Simulation summary

| formula | case | method | remark | C_Q (e²qQ/h) of ¹⁷O [MHz] |
|---|---|---|---|---|
| a-InGaZnO4 (low density, 4.75 g/cc) | O atom (bonded to 2 In and 1 Ga at 1.85 to 2.30 Å), quenched structure 3, no defects | HSE06 on r²SCAN geometries | such values missed their lab check; a learned potential made the glass | 5.05 |